With HSE06, we obtain for a substitutional Gd impurity at the Zr site in scheelite-type zirconium orthogermanate (substitution level 1/4) a computed largest eigenvalue gap in the neighborhood of the Fermi level of 5.212 eV, a computed energy of the lowest unoccupied state relative to the highest occupied state of 0.000 eV, a M_tot per cell of 6 μ_B and a maximum local spin moment of 6.840 μ_B.